Calculated properties

We ran r2SCAN+rVV10 on amorphous Si₀.₇Ca₀.₃Ox (remark: a learned potential made the glass) and found that its electronic dielectric constant εel is 2.45 and its total static dielectric constant is 6.69. We ran r2SCAN+rVV10 on amorphous La₀.₃₉Hf₀.₃₂Al₀.₂₉Ox (remark: a learned potential made the glass) and found that its electronic dielectric constant εel is 3.89 and its total static dielectric constant is 18.8. We ran r2SCAN+rVV10 on amorphous Hf-Al-O-N (cation ratio Hf:Al = 95:5, N/(N+O) = 0.5) (remark: a learned potential made the glass) and found that its electronic dielectric constant εel is 5.90 and its total static dielectric constant is 25.1. When amorphous B78C13H9 at 2.095 g/cm³ is calculated with r2SCAN+rVV10 (remark: a learned potential made the glass), the electronic dielectric constant εel is 11.4 and the total static dielectric constant is 14.7. When amorphous La70Al15Zr10Hf5 oxide is calculated with r2SCAN+rVV10 (remark: a learned potential made the glass), the electronic dielectric constant εel is 4.14 and the total static dielectric constant is 26.5. We ran r2SCAN+rVV10 on amorphous indium tin zinc oxide (In₀.₆Sn₀.₃Zn₀.₁O₁.₆) (remark: a learned potential made the glass) and found that its electronic dielectric constant εel is 4.44 and its total static dielectric constant is 17.0. We ran r2SCAN+rVV10 on amorphous Si58B32Al10 oxide (remark: a learned potential made the glass) and found that its electronic dielectric constant εel is 2.19 and its total static dielectric constant is 3.92. We ran r2SCAN+rVV10 on amorphous In47Ga30Sn23 oxide (remark: a learned potential made the glass) and found that its electronic dielectric constant εel is 4.22 and its total static dielectric constant is 15.0. When amorphous Ge–Te–Se (47 at.% Ge, 25 at.% Te and 28 at.% Se) is calculated with r2SCAN+rVV10 (remark: a learned potential made the glass), the electronic dielectric constant εel is 14.3 and the total static dielectric constant is 25.8. When amorphous Sb47Se29Te24 is calculated with r2SCAN+rVV10 (remark: a learned potential made the glass), the electronic dielectric constant εel is 16.5 and the total static dielectric constant is 43.4. We ran r2SCAN+rVV10 on amorphous Ge28Se53S19 (remark: a learned potential made the glass) and found that its electronic dielectric constant εel is 5.50 and its total static dielectric constant is 7.26. When amorphous Si46Sn15Te39 is calculated with r2SCAN+rVV10 (remark: a learned potential made the glass), the electronic dielectric constant εel is 14.4 and the total static dielectric constant is 21.9. We ran r2SCAN+rVV10 on amorphous Si33Te49Se18 (remark: a learned potential made the glass) and found that its electronic dielectric constant εel is 7.31 and its total static dielectric constant is 10.9. When amorphous HfSiZrTaOx (Hf:Si:Zr:Ta = 77:9:9:5) is calculated with r2SCAN+rVV10 (remark: a learned potential made the glass), the electronic dielectric constant εel is 4.35 and the total static dielectric constant is 20.1. When amorphous Al52Si35Hf13 oxynitride with 50% N is calculated with r2SCAN+rVV10 (remark: a learned potential made the glass), the electronic dielectric constant εel is 3.76 and the total static dielectric constant is 11.3. When amorphous Ge–Se–S (36 at.% Ge, 14 at.% Se and 50 at.% S) is calculated with r2SCAN+rVV10 (remark: a learned potential made the glass), the electronic dielectric constant εel is 5.35 and the total static dielectric constant is 8.04. When amorphous Zn₀.₃₁Sn₀.₃In₀.₂₉Ga₀.₁Ox is calculated with r2SCAN+rVV10 (remark: a learned potential made the glass), the electronic dielectric constant εel is 4.31 and the total static dielectric constant is 14.8. When amorphous As–Sb–Te–Se (17 at.% As, 24 at.% Sb, 8 at.% Te and 51 at.% Se) is calculated with r2SCAN+rVV10 (remark: a learned potential made the glass), the electronic dielectric constant εel is 10.2 and the total static dielectric constant is 23.1. We ran r2SCAN+rVV10 on amorphous Al₀.₄₈Zr₀.₃₁La₀.₂₁Ox (remark: a learned potential made the glass) and found that its electronic dielectric constant εel is 3.73 and its total static dielectric constant is 16.8. When amorphous Zr55Ta21Al17Lu7 oxide is calculated with r2SCAN+rVV10 (remark: a learned potential made the glass), the electronic dielectric constant εel is 4.28 and the total static dielectric constant is 20.5. We ran r2SCAN+rVV10 on amorphous Al₀.₇₃Si₀.₂₇Ox (remark: a learned potential made the glass) and found that its electronic dielectric constant εel is 2.63 and its total static dielectric constant is 7.13. When amorphous Zr₀.₆₇Ti₀.₂₅Ta₀.₀₈Ox is calculated with r2SCAN+rVV10 (remark: a learned potential made the glass), the electronic dielectric constant εel is 5.00 and the total static dielectric constant is 24.5. When amorphous zinc gallium indium oxide (Zn₀.₃₈Ga₀.₃₅In₀.₂₇O₁.₃₁) is calculated with r2SCAN+rVV10 (remark: a learned potential made the glass), the electronic dielectric constant εel is 4.01 and the total static dielectric constant is 12.6. When amorphous Si-Y-O-N (cation ratio Si:Y = 71:29, N/(N+O) = 0.39) is calculated with r2SCAN+rVV10 (remark: a learned potential made the glass), the electronic dielectric constant εel is 3.45 and the total static dielectric constant is 10.1. We ran r2SCAN+rVV10 on amorphous Si56Al30P14 oxide (remark: a learned potential made the glass) and found that its electronic dielectric constant εel is 2.23 and its total static dielectric constant is 4.41. When amorphous Ti₀.₅₁Bi₀.₄₉Ox is calculated with r2SCAN+rVV10 (remark: a learned potential made the glass), the electronic dielectric constant εel is 5.45 and the total static dielectric constant is 35.1. When amorphous Hf₀.₅₇Si₀.₃₅Mg₀.₀₈Ox is calculated with r2SCAN+rVV10 (remark: a learned potential made the glass), the electronic dielectric constant εel is 3.41 and the total static dielectric constant is 11.9. We ran r2SCAN+rVV10 on amorphous Ge–Sb–Se (50 at.% Ge, 11 at.% Sb and 39 at.% Se) (remark: a learned potential made the glass) and found that its electronic dielectric constant εel is 16.4 and its total static dielectric constant is 32.8. When amorphous Ti36Ge31Hf26La7 oxide is calculated with r2SCAN+rVV10 (remark: a learned potential made the glass), the electronic dielectric constant εel is 4.17 and the total static dielectric constant is 18.5. We ran r2SCAN+rVV10 on amorphous tin indium oxide (Sn₀.₅₇In₀.₄₃O₁.₇₈₅) (remark: a learned potential made the glass) and found that its electronic dielectric constant εel is 4.36 and its total static dielectric constant is 15.1. When amorphous Si:H (43 at.% H, mass density 1.706 g cm⁻³) is calculated with r2SCAN+rVV10 (remark: a learned potential made the glass), the electronic dielectric constant εel is 7.89 and the total static dielectric constant is 9.20. We ran r2SCAN+rVV10 on amorphous Hf-doped ZrO₂ (20 cation % Hf) (remark: a learned potential made the glass) and found that its electronic dielectric constant εel is 4.60 and its total static dielectric constant is 23.8.